First-principles data

Task: estimate the SevenNet-0 (machine-learned potential) result for monoclinic YScAl4N6 in Cm.
Answer: modulus of rigidity (Hill average) 73.24 GPa, Young's modulus (Voigt–Reuss–Hill average) 192.8 GPa and ν_VRH 0.316

Q: What does PET-OMAD-S (machine-learned potential) give for orthorhombic ordered AlP0.25Sb0.75 in Amm2?
A: The modulus of rigidity (Hill average) is 28.59 GPa, the Young's modulus (Voigt–Reuss–Hill average) is 73.47 GPa, the ν_VRH is 0.285, the empirically estimated Vickers hardness is 4.317 GPa, the polycrystalline longitudinal sound velocity is 4.925 km s⁻¹ and the speed of sound (shear waves, polycrystal) is 2.701 km s⁻¹.

Q: What does rev-vdW-DF2 give for CuAu-ordered Al0.5Ga0.5N?
A: The modulus of rigidity (Hill average) is 109.2 GPa, the Young's modulus (Voigt–Reuss–Hill average) is 273.1 GPa, the ν_VRH is 0.250, the polycrystalline longitudinal sound velocity is 8.418 km s⁻¹, the speed of sound (shear waves, polycrystal) is 4.858 km s⁻¹ and the θD from the mean sound velocity is 717.9 K.

Task: estimate the SevenNet-0 (machine-learned potential) result for tetragonal Nb4NiSn in P4/mcc.
Answer: modulus of rigidity (Hill average) 28.22 GPa, Young's modulus (Voigt–Reuss–Hill average) 80.24 GPa, second-order elastic constant C11 180.4 GPa, second-order elastic constant C12 159.4 GPa, second-order elastic constant C13 155.8 GPa and second-order elastic constant C33 262.1 GPa

Q: What does SevenNet-l3i5 (machine-learned potential) give for MgCdZn6O8 in Cm?
A: The modulus of rigidity (Hill average) is 35.55 GPa, the Young's modulus (Voigt–Reuss–Hill average) is 97.18 GPa, the Γ-point frequency of the computational cell's topmost phonon branch is 528.0 cm-1, the mixing energy relative to MgZn3O4 and CdZn3O4 in the Pm structure is 3.377 meV per atom, the ν_VRH is 0.367 and the polycrystalline longitudinal sound velocity is 5.654 km s⁻¹.

Q: What does PET-OMAD-S+D3(BJ) (machine-learned potential) give for orthorhombic ordered Ga0.2Al0.8P in Imm2?
A: The modulus of rigidity (Hill average) is 42.89 GPa, the Young's modulus (Voigt–Reuss–Hill average) is 110.5 GPa, the ν_VRH is 0.288, the empirically estimated Vickers hardness is 6.476 GPa, the polycrystalline longitudinal sound velocity is 7.204 km s⁻¹ and the speed of sound (shear waves, polycrystal) is 3.930 km s⁻¹.

Task: estimate the SevenNet-0 (machine-learned potential) result for NiBi2 in C2/m.
Answer: modulus of rigidity (Hill average) 9.04 GPa, Young's modulus (Voigt–Reuss–Hill average) 25.56 GPa, ν_VRH 0.414, polycrystalline longitudinal sound velocity 2.364 km s⁻¹, speed of sound (shear waves, polycrystal) 0.905 km s⁻¹ and θD from the mean sound velocity 106.1 K

Task: estimate the PBE+D3(BJ) result for rhombohedral BiSbTe2Se in R3m.
Answer: modulus of rigidity (Hill average) 24.85 GPa, Young's modulus (Voigt–Reuss–Hill average) 61.80 GPa, second-order elastic constant C11 81.91 GPa, second-order elastic constant C12 21.28 GPa, second-order elastic constant C13 27.78 GPa and second-order elastic constant C33 50.54 GPa

Task: estimate the GFN1-xTB (tight binding) result for tetragonal B2PN in P-4m2.
Answer: modulus of rigidity (Hill average) 190.8 GPa, Young's modulus (Voigt–Reuss–Hill average) 450.6 GPa, second-order elastic constant C11 512.4 GPa and second-order elastic constant C12 48.33 GPa

Q: What does PET-OMAD-S (machine-learned potential) give for trigonal MgZn5S3Te3 in P31m?
A: The modulus of rigidity (Hill average) is 22.09 GPa, the Young's modulus (Voigt–Reuss–Hill average) is 58.36 GPa, the Γ-point frequency of the computational cell's topmost phonon branch is 364.7 cm-1, the mixing energy relative to Mg2STe and Zn2STe in the P3m1 structure is 35.16 meV per atom, the ν_VRH is 0.321 and the polycrystalline longitudinal sound velocity is 4.198 km s⁻¹.

Task: estimate the SevenNet-0 (machine-learned potential) result for MgCuZn2O4 in Pm.
Answer: modulus of rigidity (Hill average) 29.35 GPa, Young's modulus (Voigt–Reuss–Hill average) 81.63 GPa, Γ-point frequency of the computational cell's topmost phonon branch 516.1 cm-1, ν_VRH 0.391, polycrystalline longitudinal sound velocity 5.846 km s⁻¹ and speed of sound (shear waves, polycrystal) 2.476 km s⁻¹

Q: What does PET-OMAD-S (machine-learned potential) give for monoclinic In2GaSc2AlN6 in Cm?
A: The modulus of rigidity (Hill average) is 60.42 GPa, the Young's modulus (Voigt–Reuss–Hill average) is 160.0 GPa, the Γ-point frequency of the computational cell's topmost phonon branch is 660.9 cm-1 and the mixing energy relative to In2GaAl3N6 and In2GaSc3N6 in the P31m structure is -6.982 meV per atom.